Within DFT-PBEsol, V3N5 (Cmcm) is found to have a theoretical density of 4.493 g cm⁻³, an average nearest-neighbor distance of 1.842 angstrom, a unit-cell parameter a of 3.687 angstrom, a lattice constant b of 9.420 angstrom, a c lattice constant of 9.485 angstrom and an average V-site bond length (6 nearest neighbors) of 1.952 angstrom. Within DFT-HSE06, GaBP2 (P-4m2) (on the lattice of InBP2) is found to have a theoretical minimum direct band gap of 1.812 eV. Within optB86b-vdW, NbW3S7Se (P3m1) (+2% uniaxial strain along [1-100]) is found to have a theoretical energy gap of 0.00 eV. Within GFN1-xTB (tight binding), HfTi3N4 (P4/mmm) is found to have a cell volume per atom of 9.4 Å³/atom. Within DFT-PBEsol, yttrium tantalate (YTaO4) (P21) (+2% biaxial strain in the (001) plane) (remark: doubtful) is found to have a total energy per atom referenced to zero strain of 9.880 meV/atom. TiSiC2 (P3m1) (+1.6% biaxial strain in the (0001) plane, other dimensions held) was studied in DFT-PBEsol, where its theoretical minimum direct band gap equals 0.779 eV. Pt3CdO6 (Cmmm) (on the lattice of Pt3ZnO6) was studied in DFT-PBEsol (remark: doubtful), where its conduction-band effective mass equals 1.55 m_e. Ge2SiN4 (R3m) was studied in PBE+D3(BJ), where its conduction-band effective mass equals 0.37 m_e. indium(III) phosphate (InPO4) (Pnma) was studied in PBE0@PBE, where its theoretical minimum direct band gap equals 5.802 eV. A two-dimensional (2D) nanosheet of Li4OI2 (+1.5% biaxial strain in its plane) was studied in MS2, where its VBM depth below vacuum equals 6.07 eV. BiTiO3 (Pm-3m) (at 4 GPa) was studied in DFT-r2SCAN, where its cell volume per atom equals 12.0 Å³/atom. Ge5S4Se6 (P-3m1) (+3.6% biaxial strain in the (0001) plane) was studied in rev-vdW-DF2, where its ε⊥ (normal to the (0001) plane) equals -5.690 %. Within HSE06@PBE, Ga3AlAs4 (Amm2) (at 1.5 GPa) is found to have a theoretical minimum direct band gap of 1.605 eV. In experiments on Ga0.75Al0.25As (alloy, F-43m), the band gap is 1.81 eV (film, 300 K, direct, reflectivity). Y6GaAlN8 (P3m1) was studied in MACE-MPA-0 (machine-learned potential), where its elastic constant C44 equals 71.41 GPa, its isotropic Poisson ratio (VRH) equals 0.339, its longitudinal wave speed cL in a polycrystal equals 5.518 km s⁻¹, its transverse elastic wave velocity in the polycrystal equals 2.723 km s⁻¹ and its Debye temperature from elastic constants equals 361.3 K. 4H-silicon carbide (P63mc) (+1% biaxial strain in the (0001) plane, other dimensions held) was studied in GFN1-xTB (tight binding), where its total energy per atom referenced to zero strain equals 3.603 meV/atom and its average in-plane normal stress (+ tensile, − compressive) equals 5.000 GPa. W3MoSe8 (Imm2) (-2.25% biaxial strain in the (010) plane) was studied in DFT-PBE (remark: doubtful), where its hole conductivity effective mass (directional harmonic mean) equals 0.591 m_e. GaSe (Fm-3m) was studied in r2SCAN+D3(BJ), where its N(E) within ~0.2 eV of EF equals 0.391 states/eV per atom, its avg. Fermi velocity vF equals 10.13 10⁵ m/s and its total-energy difference E − E_P-6m2 equals 267.3 meV/atom. TiTaRe2 (Pmmm) (-1% biaxial strain in the (010) plane) was studied in DFT-PBEsol, where its cell volume per atom equals 15.1 Å³/atom. Within PET-OMat-S (machine-learned potential), CdCoS2 (R3m) is found to have a K0 of 67 GPa. Within MACE-MPA-0+D3(BJ) (machine-learned potential), Mo4S4SeTe3 (P3m1) (+4.5% shear strain between [11-20] and [1-100]) is found to have a total energy per atom referenced to zero strain of 9.005 meV/atom and a τ of 3.143 GPa. Within DFT-r2SCAN, NbTi3Si2Ge2 (Pmm2) is found to have a formation energy of -0.40 eV per atom. Sc2InAlO6 (R3) was studied in MACE-MPA-0 (machine-learned potential), where its cell volume per atom equals 11.4 Å³/atom. WCrO4 (Cmmm) (+1% uniaxial strain along [001]) was studied in RPBE, where its net magnetic moment μ equals 0.00 μB per atom. HfZr2O6 (C2) (-2.4% uniaxial strain along [100]) was studied in DFT-PBEsol, where its unit-cell parameter a equals 10.41 angstrom, its lattice constant b equals 6.234 angstrom, its c lattice constant equals 6.847 angstrom, its theoretical density equals 3.415 g cm⁻³, its average nearest-neighbor distance equals 1.943 angstrom and its shortest O–neighbor distance in the first coordination shell equals 1.934 angstrom. Ba3SrO2I4 (Cm) was studied in DFT-PBE, where its cell volume per atom equals 36.6 Å³/atom. Within PBEsol+D3, wurtzite ZnSe (P63mc) (-1.2% biaxial strain in the (10-10) plane) is found to have a total energy per atom referenced to zero strain of 2.141 meV/atom and an average in-plane normal stress (+ tensile, − compressive) of -1.276 GPa. FePtNi2 (Pmmm) was studied in DFT-PBEsol, where its cell volume per atom equals 11.9 Å³/atom. C5Si (P3m1) (-1.5% biaxial strain in the (0001) plane) was studied in non-SCC DFTB+LJ (tight binding), where its cell volume per atom equals 7.6 Å³/atom. Ge3Si (P-3m1) was studied in PET-MAD-S 1.6 (machine-learned potential), where its formation energy equals 0.01 eV per atom. GaSiGe2 (P1) (P1 order with 62% unlike pairs) was studied in DFT (LDA), where its theoretical density equals 5.890 g cm⁻³, its average nearest-neighbor distance equals 2.535 angstrom, its unit-cell parameter a equals 5.512 angstrom, its lattice constant b equals 7.048 angstrom and its c lattice constant equals 7.056 angstrom. W2Mo2S7Te (P3m1) (+0.75% biaxial strain in the (0001) plane) was studied in GFN1-xTB (tight binding), where its theoretical energy gap equals 0.34 eV. Within DFT (LDA), ZrNbN2 (P-6m2) (+1.5% biaxial strain in the (0001) plane) is found to have a theoretical energy gap of 0.00 eV.